DFT results

We ran harmonic transition-state theory on r²SCAN+rVV10//rev-vdW-DF2 on AlH(CH3)2* → AlH(CH3)* + CH3* on Br-precovered, Al-terminated Al3Ta(110) (7.2 Br/nm²) (lateral cell area: 1.4 nm²) (remark: the same calculation in rev-vdW-DF2 missed its lab check on clean surfaces' barriers; the layer has a lower arrangement that the search missed; the surface itself rearranges; counts from the reactant's rearranged layer; the top may be too high, as its layer is in a higher form than the reactant's; may include a further rebuilding of the surface; any barrier to entering the layer is left out) and found that its base-10 logarithm of the reaction probability per incident gas molecule at 300 °C, if not blocked by the layer is -0.1.

When the surface reaction MoBr4* → MoBr3* + Br* on silicon-terminated Mo3Si(110) precovered with 7.4 CH3/nm² (lateral cell area: 1.35 nm²) is calculated with harmonic transition-state theory on optB88-vdW//rev-vdW-DF2 (remark: the same calculation in rev-vdW-DF2 missed its lab check on clean surfaces' barriers; the layer has a lower arrangement that the search missed; the barrier may be far too high, as the top wasn't joined to the reactant; any barrier to entering the layer is left out; no saddle, as the path falls straight to the products; may be too fast, as any rise to the separated fragments isn't counted), the base-10 logarithm of the reaction probability per incident gas molecule at 300 °C, if not blocked by the layer is -11.9.

We ran harmonic transition-state theory on optB88-vdW//rev-vdW-DF2 on Si2H6(a) → SiH3SiH2(a) + H(a) on the Mo(321) surface with a preadsorbed chlorine density of 7.2 atoms/nm² (lateral cell area: 1.11 nm²) (remark: the same calculation in rev-vdW-DF2 missed its lab check on clean surfaces' barriers; the layer rearranges into a higher form than its reference, and a lower one may exist) and found that its base-10 logarithm of the reaction probability per incident gas molecule at 300 °C, if not blocked by the layer is -0.2.

When the reaction CH3OH* → CH3O* + H* on Ru(10-15) precovered with 1.8 acac per nm² (1.69 nm² cell, acac: acetylacetonate) is calculated with harmonic transition-state theory on r²SCAN+rVV10//rev-vdW-DF2 (remark: the same calculation in rev-vdW-DF2 missed its lab check on clean surfaces' barriers; the barrier may be too high, as the path starts above the reactants' lowest state; any barrier to entering the layer is left out), the base-10 logarithm of the reaction probability per incident gas molecule at 300 °C, if not blocked by the layer is -0.1.

We ran harmonic transition-state theory on RPBE//rev-vdW-DF2 on the Si2Cl6* → SiCl2SiCl3* + Cl* step on Si-terminated C54-TiSi2(111) at an Cl precoverage of 8.8 nm⁻² (lateral cell area: 1.36 nm²) (remark: the layer has a lower arrangement that the search missed; the surface itself rearranges; counts from the reactant's rearranged layer; the search may have missed a lower arrangement of the layer; may include a further rebuilding of the surface; may be too fast, as any rise to the separated fragments isn't counted) and found that its base-10 logarithm of the reaction probability per incident gas molecule at 300 °C, if not blocked by the layer is -35.3.

We ran harmonic transition-state theory on r²SCAN+rVV10//rev-vdW-DF2 on the reaction SiH3N(CH3)2* → N(CH3)2* + SiH3* on Si-terminated tetragonal WSi2(112) precovered with 14.5 F per nm² (1.24 nm² cell) (remark: the same calculation in rev-vdW-DF2 missed its lab check on clean surfaces' barriers; the layer has a lower arrangement that the search missed; the barrier may be too high, as the path starts above the reactants' lowest state; the surface itself rearranges; the layer rearranges into a higher form than its reference, and a lower one may exist; may include a further rebuilding of the surface; may be too fast, as any rise to the separated fragments isn't counted) and found that its base-10 logarithm of the reaction probability per incident gas molecule at 300 °C, if not blocked by the layer is -20.7.

When the reaction AlH2(Cp)* → AlH(Cp)* + H* on Al-terminated NiAl(100) is calculated with harmonic transition-state theory on r²SCAN+rVV10//rev-vdW-DF2 (remark: the same calculation in rev-vdW-DF2 missed its lab check on barriers), the log10 of the reactive uptake coefficient per gas-surface collision at T = 300 °C is 0.0.

When the reaction Si2Cl6* → SiCl2SiCl3* + Cl* on Ni-terminated δ-Ni2Si(100) (axes b < a < c) precovered with 3.8 CO per nm² (1.05 nm² cell) is calculated with harmonic transition-state theory on rev-vdW-DF2 (remark: this method missed its lab check on clean surfaces' barriers; the layer rearranges into a higher form than its reference, and a lower one may exist; any barrier to entering the layer is left out; DFT didn't follow the whole path; may be too fast, as any rise to the separated fragments isn't counted), the base-10 logarithm of the reaction probability per incident gas molecule at 300 °C, if not blocked by the layer is -3.9.

When the reaction IrCp(CO)2* → Ir(CO)2* + (Cp)* on Ir(111) precovered with 3.7 NH per nm² (1.61 nm² cell) is calculated with harmonic transition-state theory on RPBE//rev-vdW-DF2 (remark: the layer has a lower arrangement that the search missed; the search may have missed a lower arrangement of the layer; may be too fast, as any rise to the separated fragments isn't counted), the base-10 logarithm of the reaction probability per incident gas molecule at 300 °C, if not blocked by the layer is -3.9.

We ran harmonic transition-state theory on RPBE//rev-vdW-DF2 on the reaction CoCp2* → Co(cyclo[CCHCHCHCH])(Cp)* + H* on Co/Si-terminated CoSi(100) precovered with 10.2 H per nm² (1.56 nm² cell) (remark: any barrier to entering the layer is left out; may be too fast, as any rise to the separated fragments isn't counted) and found that its base-10 logarithm of the reaction probability per incident gas molecule at 300 °C, if not blocked by the layer is -11.7.

When the loss of one H atom from adsorbed RhH(PF3)4 to the Rh(111) surface, leaving Rh(PF3)4* and H*, at a NH precoverage of 5.7 per nm² (lateral cell area: 1.57 nm²) is calculated with harmonic transition-state theory on r²SCAN+rVV10//rev-vdW-DF2 (remark: the same calculation in rev-vdW-DF2 missed its lab check on clean surfaces' barriers; any barrier to entering the layer is left out; the slab's lower magnetic state isn't used; may be too fast, as any rise to the separated fragments isn't counted), the base-10 logarithm of the reaction probability per incident gas molecule at 300 °C, if not blocked by the layer is 0.0.

When the reaction SiH4* → SiH3* + H* on Si-terminated MnP-type RhSi(011) (axes b < a < c) precovered with 4.4 PF3 per nm² (lateral cell area: 1.58 nm²) is calculated with harmonic transition-state theory on rev-vdW-DF2 (remark: this method missed its lab check on clean surfaces' barriers; any barrier to entering the layer is left out; no saddle was found on the path), the base-10 logarithm of the reaction probability per incident gas molecule at 300 °C, if not blocked by the layer is -0.8.

We ran harmonic transition-state theory on rev-vdW-DF2 on the reaction Al(C2H5)3* → Al(C2H5)2* + C2H5* on Al-terminated γ-TiAl(110) precovered with 3.7 N(CH3)2 per nm² (lateral cell area: 1.37 nm²) (remark: this method missed its lab check on clean surfaces' barriers; the barrier may be far too high, as the path may not begin at the reactant's lowest pose; the layer rearranges into a higher form than its reference, and a lower one may exist; getting through the layer probably has a higher barrier; may be too fast, as any rise to the separated fragments isn't counted) and found that its base-10 logarithm of the reaction probability per incident gas molecule at 300 °C, if not blocked by the layer is -9.1.

We ran harmonic transition-state theory on r²SCAN+rVV10//rev-vdW-DF2 on the reaction SiI3OCH(CH2N(CH3)2)(CH3)* → SiI2OCH(CH2N(CH3)2)(CH3)* + I* on Ni/Si-terminated NiSi(010) (axes b < a < c) (remark: the same calculation in rev-vdW-DF2 missed its lab check on barriers; it probably has a faster way to split) and found that its log10 of the reactive uptake coefficient per gas-surface collision at T = 300 °C is 0.0.

We ran harmonic transition-state theory on rev-vdW-DF2 on loss of CO from adsorbed Co(CO)3(NO), giving Co(CO)2(NO)* and CO*, on Si-terminated CoSi2(111) already carrying 2.7 N(CH3)2 per nm² (lateral cell area: 1.12 nm²) (remark: this method missed its lab check on clean surfaces' barriers; any barrier to entering the layer is left out; DFT didn't follow the whole path; may be too fast, as any rise to the separated fragments isn't counted) and found that its base-10 logarithm of the reaction probability per incident gas molecule at 300 °C, if not blocked by the layer is -5.6.

When the reaction Sc(MeCp)3* → Sc(cyclo[C(CH2)CHCHCHCH])(MeCp)2* + H* on Al/Sc-terminated Al3Sc(111) precovered with 2.5 CH3CH(CH2)CH3 per nm² (lateral cell area: 2.03 nm²) is calculated with harmonic transition-state theory on optB88-vdW//rev-vdW-DF2 (remark: the same calculation in rev-vdW-DF2 missed its lab check on clean surfaces' barriers; the surface itself rearranges; the layer rearranges into a higher form than its reference, and a lower one may exist; any barrier to entering the layer is left out; may be too fast, as any rise to the separated fragments isn't counted), the base-10 logarithm of the reaction probability per incident gas molecule at 300 °C, if not blocked by the layer is -0.6.